Computed values

When a (010)-oriented surface of triclinic Br10CoY6 [No. 2] (film 8.0 angstroms in thickness) is calculated with HISS, the conduction band minimum below the vacuum level is 3.25 eV.
When HfZrCS [R3m] is calculated with hybrid DFT (HSE06), the computed energy band gap is 0.00 eV.
We ran vdW-DF2 on Zr2PdCu3In2 [P-4m2] and found that its D(E) averaged from about 0.4 eV below to about 0.4 eV above EF is 0.301 states/eV per atom.
When a (11-20)-oriented surface of hexagonal AgAl2PtTi2 [No. 187] (film 4.4 angstroms in thickness) is calculated with MVS, the computed energy band gap is 0.00 eV.
When V substituting for Ti in K2TiO3 [Cmcm] (1 in 6) is calculated with B3LYP, the computed widest DOS gap near the Fermi level EF is 3.794 eV, the computed energy of the lowest unoccupied state relative to the highest occupied state is 3.794 eV, the net spin magnetic moment per cell is 1 μB and the largest local spin magnetic moment μ_spin is 0.776 μB.
When a sheet of MgI2 [P3m1] (1 layer) is calculated with HSEsol, the conduction band minimum below the vacuum level is 2.53 eV.
When a neutral Mg_Al center in tetragonal AlLa5Mg4 [No. 123] (40-atom cell, μi = μi(pure element)) is calculated with OFR2 (remark: doubtful: it includes the strain energy of another functional's geometry), the E_form is 0.40 eV.
We ran HSEsol on monoclinic Ni7Pt5 [No. 12] and found that its D(E) averaged from about 0.4 eV below to about 0.4 eV above EF is 0.275 states/eV per atom, its spin polarization ratio near the Fermi energy is -17.35 % and its largest local spin magnetic moment μ_spin is 1.183 μB.
We ran OFR2 on a neutral v_Si center in tetragonal vanadium disilicide (VSi2) [No. 139] (27-atom simulation cell, V-rich chemical potentials) (remark: doubtful: it includes the strain energy of another functional's geometry) and found that its E_form is 2.31 eV.
We ran DFT (r2SCAN) on As substituting for Te in CaGeTe2 [R-3m] (1 in 14) and found that its substitutional energy is 1.29 eV.
When a (100)-oriented surface of tetragonal GeTaY [No. 129] (film 4.0 angstroms in thickness) is calculated with DFT (r2SCAN), the surface energy γ is 1.83 J/m2.
We ran hybrid DFT (HSE06) on orthorhombic BKNa2O3 [No. 59] and found that its computed widest DOS gap near the Fermi level EF is 4.676 eV and its computed energy of the lowest unoccupied state relative to the highest occupied state is 4.676 eV.
We ran rVV10 on MnNiS4 [C2/m] and found that its D(E) averaged from about 0.2 eV below to about 0.2 eV above EF is 0.385 states/eV per atom, its spin polarization ratio near the Fermi energy is -35.23 %, its Hill-averaged shear modulus GH is 25.71 GPa, its VRH-averaged elastic modulus E is 65.98 GPa, its largest local spin magnetic moment μ_spin is 2.626 μB and its νH is 0.283.
When a (010)-oriented surface of orthorhombic Au3Mg2Y3Zn [No. 38] (film 6.5 angstroms in thickness) is calculated with DFT (r2SCAN), the mean nearest-neighbour (NN) spacing is 2.793 angstrom, the film thickness measured between the outermost atomic centers is 4.802 angstrom and the shortest interatomic distance d_min is 2.712 angstrom.
We ran r2SCAN-L on a neutral Sc interstitial in Sc4SbTe3 [I4/mmm] (32-atom cell, from the pure elements) (remark: doubtful: it includes the strain energy of another functional's geometry) and found that its E_form is 3.99 eV.
When ZrTiCoNiGe2 [Pm] is calculated with PET-OMat-S (machine-learned potential), the E_f is -0.68 eV per atom.
When a neutral Ta_Hf center in a sheet of Hf2Se6Ta (simulation box of 36 atoms) is calculated with r2SCAN+SOC, the D(E) averaged from about 0.4 eV below to about 0.4 eV above EF is 0.335 states/eV per atom.
When a (100)-oriented surface of tetragonal SnTiZr [No. 139] (film 5.9 angstroms in thickness) is calculated with DFT-PBEsol, the computed energy band gap is 0.00 eV.
We ran PET-OMat-S (machine-learned potential) on monoclinic ordered Mg0.25Cd0.75Se0.25S0.25Te0.5 [No. 8] and found that its transverse sound velocity vt of the polycrystalline aggregate is 1.749 km s⁻¹ and its Debye temperature from elastic constants is 185.8 K.
We ran TM on tetragonal CoMnTe2 [No. 115] and found that its magnetic moment is 1.17 Bohr magnetons per atom.
When a (110)-oriented surface of tetragonal ordered Sr0.8Ca0.2O [No. 87] (film 16.9 angstroms in thickness) is calculated with DFT (r2SCAN), the ionization energy is 3.52 eV.
When a neutral Cl vacancy (site 2 of 2) in Cs2NbOCl5 [I4mm] (36-atom cell) is calculated with DFT (r2SCAN), the computed widest DOS gap near the Fermi level EF is 2.470 eV and the computed energy of the lowest unoccupied state relative to the highest occupied state is 0.000 eV.
We ran PBEsol+DMFT on a Ga_Si center in orthorhombic Al2Fe5Si [No. 69] (substitution level 1/4) and found that its largest paramagnetic-state d-shell local moment at long times is 2.051 μB and its max. instantaneous d moment is 2.424 μB.
When O substituting for N in Fe3PtN [R-3m] (1 in 7) is calculated with DFT (r2SCAN), the substitutional energy is -1.09 eV.